Computed values

We ran ωB97M-V//ωB97X-D3(BJ) on the reactant complex of the gas-phase ligand exchange NiCl2 + Si2H6 → NiHCl + SiH3SiH2Cl (triplet) (remark: not checked against measurements) and found that its ΔH(298 K) relative to separated reactants is -35.9 kJ/mol.